Computed values

compound & symmetry & case & observed & method & remark & surface energy [J/m²] \\
\hline
InGa₄P₅ & Cm & (010) face, thickness t = 5.8 Å & - & GGA-PBEsol & - & 0.87 \\
Sr₂TiSnO₆ & P4/mbm & (100) face, thickness t = 8.5 Å & - & r²SCAN & - & 1.28 \\
GaBSb₂ & R3m & (112̄0) face, thickness t = 6.1 Å & - & MS2 & doubtful: it includes the strain energy of another functional's geometry & 0.48 \\
TiNbRu₄Al₂ & R3̄m & (112̄0) face, thickness t = 6.4 Å & - & r²SCAN & doubtful: it includes the strain energy of another functional's geometry & 2.68 \\
TiSi & Cmmm & (100) face, thickness t = 7.2 Å & - & PET-MAD-S 1.6 (machine-learned potential) & - & 1.73 \\
β-Si₃N₄ & - & (0001) face, thickness t = 5.9 Å & Si3N4 (phase not stated): mean surface energy 1.8 J/m² (clean powder) & PBE+D3 & doubtful: it includes the strain energy of another functional's geometry & 2.83 \\
bcc Ta & - & (110) face, thickness t = 13.9 Å & Ta (Im-3m): mean surface energy 2.5 J/m² (at the melting point) & r²SCAN & - & 2.53 \\
NaSbO₂ & C2/c & (110) face, thickness t = 9.2 Å & - & MACE-MPA-0+D3(BJ) (machine-learned potential) & - & 0.59 \\
TiMo & C2/m & (110) surface, 3.9 Å film & - & DFT-LDA & - & 2.57 \\
MgZnO₂ & Cm & (010) face, thickness t = 5.0 Å & - & MACE-MPA-0+D3(BJ) (machine-learned potential) & - & 1.50 \\
CoPt₂Ni & Pmmm & (110) face, thickness t = 8.7 Å & - & EAM (force field) & - & 2.39 \\
PbHgS₂ & R3m & (112̄0) face, thickness t = 4.1 Å & - & MACE-MPA-0 (machine-learned potential) & - & 0.12 \\